Calculated properties

We ran DD-RSH-CAM on a C dopant on an O site (C_O) in W₂Ba₃O₉ (R3̄c) (36f (-0.0, 0.16, 0.09)) (remark: further charges may be stable) and found that its ε(3+/4+) − Ev is 3.54 eV, its Ec − ε(3+/4+) is 2.92 eV, its ε(2+/3+) − Ev is 3.59 eV, its Ec − ε(2+/3+) is 2.87 eV, its ε(1+/2+) − Ev is 3.70 eV and its Ec − ε(1+/2+) is 2.76 eV.
We ran r2SCAN with HSE06 band edges on a Na dopant on a Ca site (Na_Ca) in beta-calcium nitride (at the defect's most favorable μ limit) and found that its energy of formation for net charge +2 with the electron chemical potential at the VBM is 1.33 eV, its energy of formation for net charge 0 with the electron chemical potential at the VBM is 2.02 eV and its energy of formation for net charge -1 with the electron chemical potential at the VBM is 2.47 eV.